First-principles data

LaNiGa$_{2}$ intermetallic (Cmmm), (001) biaxial strain, ε$_{∥}$ = +2.25%, ε$_{⊥}$ = 0
functional: DFT-PBE
density of states within about 0.2 eV of the Fermi energy: 0.677 states/eV per atom

zirconium titanium vanadium nitride ZrTiVN$_{3}$ (P3m1)
functional: rSCAN
density of states within about 0.2 eV of the Fermi energy: 0.483 states/eV per atom

PdPb$_{2}$ intermetallic (I4/mcm), +4.5% biaxial strain parallel to (001)
functional: DFT-r2SCAN
density of states within about 0.2 eV of the Fermi energy: 0.541 states/eV per atom
elastic strain energy: 31.35 meV atom⁻¹
average in-plane normal stress (+ tensile, − compressive): 4.342 GPa

lithium iron hydride LiFeH$_{4}$ (Cmmm)
functional: DFT-PBEsol
density of states within about 0.2 eV of the Fermi energy: 0.435 states/eV per atom
spin polarisation near the Fermi level: -86.14 %
maximum spin magnetic moment on a single atom: 1.680 μB

TiPt3Si4 (Pm), +3% biaxial strain in the (001) plane, other dimensions held
functional: DFT-PBE
density of states within about 0.2 eV of the Fermi energy: 0.579 states/eV per atom
elastic strain energy: 27.61 meV atom⁻¹
average in-plane normal stress (+ tensile, − compressive): 8.756 GPa

In$_{3}$AlN$_{2}$P$_{2}$ (Cmm2)
functional: DFT-r2SCAN
remark: doubtful
density of states within about 0.2 eV of the Fermi energy: 0.039 states/eV per atom

HFeSe$_{2}$ (Pnnm), (001) biaxial strain, ε$_{∥}$ = +2.4%, ε$_{⊥}$ = 0
functional: PW91
remark: doubtful
density of states within about 0.2 eV of the Fermi energy: 0.555 states/eV per atom
spin polarisation near the Fermi level: -30.10 %

MnInAl (Fmmm), -1.6% biaxial strain in the (010) plane
functional: DFT-PBEsol
density of states within about 0.2 eV of the Fermi energy: 0.576 states/eV per atom
spin polarisation near the Fermi level: -14.07 %
maximum spin magnetic moment on a single atom: 1.567 μB
elastic strain energy: 4.506 meV atom⁻¹
average in-plane normal stress (+ tensile, − compressive): -2.635 GPa

Ni2IrCuAl2 (P-4m2)
functional: TPSS
density of states within about 0.2 eV of the Fermi energy: 0.714 states/eV per atom

CaFeCO$_{2}$ (P4/mmm), at the lattice parameters of SrFeCO$_{2}$
functional: rev-vdW-DF2
density of states within about 0.2 eV of the Fermi energy: 0.366 states/eV per atom
spin polarisation near the Fermi level: -9.71 %
maximum spin magnetic moment on a single atom: 2.006 μB

LiZrPt$_{2}$ intermetallic (Fm-3m)
functional: SCAN
density of states within about 0.2 eV of the Fermi energy: 0.412 states/eV per atom
average band velocity magnitude at E$_{F}$: 8.668 10⁵ m/s

Heusler Co$_{2}$MnGa
functional: AM05
density of states within about 0.2 eV of the Fermi energy: 0.606 states/eV per atom
average band velocity magnitude at E$_{F}$: 1.858 10⁵ m/s
spin polarisation near the Fermi level: 65.78 %
maximum spin magnetic moment on a single atom: 2.597 μB
experiment: ordered moment 3 μB (L21, for Mn)